DFT results

Q: What does PET-OMAD-S (machine-learned potential) give for the Mg-Rh-Au compound Mg4RhAu (P4/mmm) (remark: without LO-TO splitting)?
A: The highest zone-center phonon is 338 cm⁻¹.

Q: What does DFT (PBEsol) give for CuHg2AlSeS3 (Cm)?
A: The shear modulus (Hill average) is 21.70 GPa, the Young's modulus (Hill average) is 58.92 GPa, the highest zone-centre vibration of the computed cell is 402.9 cm⁻¹, the energy of mixing from CuHg2AlS4 and CuHg2AlSe4 in the I-42m structure is 2.834 meV/atom, the Poisson's ratio (Hill average) is 0.358 and the longitudinal speed of sound in a polycrystal is 3.965 km/s.

Task: estimate the HSE06+D3(BJ) result for SnPtS4 (tin platinum sulfide) (P-3m1) (+3% uniaxial deformation along [1-100]).
Answer: calculated band gap 1.3 eV

Q: What does r2SCAN meta-GGA give for PdPtGe (palladium platinum germanide) (F-43m)?
A: The lattice constant a is 5.828 Å, the density is 12.56 g/cm³ and the mean distance to the nearest neighbour is 2.523 Å.

Task: estimate the r2SCAN+rVV10 result for SiGeTe2I2 (P-1).
Answer: electron effective mass 0.17 electron masses

Task: estimate the DFT (PBEsol) result for Cs3NaSe (cesium sodium selenide) (Pm-3m).
Answer: electron effective mass 0.27 electron masses

Q: What does r2SCAN meta-GGA give for ordered Sn0.5Ge2.5C (Cmm2) (under an applied pressure of 2 GPa) (remark: without LO-TO splitting)?
A: The highest zone-center phonon is 560 cm⁻¹.

Q: What does r2SCAN+rVV10 give for FeTaF6 (iron tantalum fluoride) (Fm-3m)?
A: The density of states within about 0.2 eV of the Fermi level is 0.604 states/eV per atom, the spin polarisation near the Fermi level is -100 % and the largest spin moment on one atom is 3.473 μB.

Task: estimate the MGGAC result for PdRb2F3I (Amm2) (remark: doubtful).
Answer: hole mass (harmonic mean over directions) 1.058 m_e

Q: What does WC give for Sc3ZnN (scandium zinc nitride) (P6_3/m)?
A: The density of states within about 0.2 eV of the Fermi level is 0.523 states/eV per atom.

Q: What does vdW-DF-C09 give for Ru6GeSi2 (P-6)?
A: The formation energy is -0.1 eV per atom.

Q: What does AM05 give for Be4Se3O (P-43m)?
A: The electron effective mass is 0.38 electron masses.

Q: What does r2SCAN+D3(BJ) give for SrAu4P2 (strontium gold phosphide) (R-3m)?
A: The volume is 20 Å³ per atom.

Task: estimate the GW (G0W0@r2SCAN) result for Li2Cu2TiS4 (I-42m).
Answer: calculated band gap 2.8 eV

Q: What does PBE0-1/3 give for ordered GaP0.4Sb0.6 (R3m)?
A: The volume is 25 Å³ per atom.

Task: estimate the WC result for IrSb (iridium antimonide) (P6_3/mmc) (under uniaxial strain of +3.6% in the [1-100] direction, other dimensions fixed).
Answer: density of states within about 0.2 eV of the Fermi level 0.527 states/eV per atom and mean Fermi velocity 6.912 10⁵ m/s